Simulation summary

## TaZr$_2$HfSe$_8$ (P2/m), Sb$_{Se}$ center (site 3 of 4), 1 of 16 replaced
r2SCAN+rVV10 results
a: 6.434 Å
unit-cell parameter b: 3.706 Å
unit-cell parameter c: 12.45 Å
average distance from the dopant site to its 3 nearest neighbors: 2.831 Å
relative change in volume per atom: 1.023 %